Experimentally, unstrained SrRuO3 (Pnma) has a band gap of 0 eV (a metal, no gap).
Task: estimate the PW91 result for SrRuO3 [I4/mcm] (-1.6% biaxial strain in the (001) plane).
Answer: computed bandgap 0.00 eV